Simulation summary

Formula  Space group  Case  Theory  Result
BaLaCuSe3  Cmcm  on the lattice of BaYCuSe3  HSE06  minimum optical phonon frequency ω_min at the Γ point (imaginary modes negative) 43.02 cm-1
CaNiZn4  P-6m2  -  r2SCAN  mass per unit volume 6.166 g/cc; mean nearest-neighbour distance 2.610 angstrom; lattice constant a 5.236 angstrom; c 4.087 angstrom; first-shell ⟨d⟩ at the Zn site 2.577 angstrom